First-principles data

| formula | symmetry | system | functional | largest on-site spin moment [μB] |
|---|---|---|---|---|
| BaVF6 | R-3m | (11-20) surface, 11.1 Å film | HISS | 0.830 |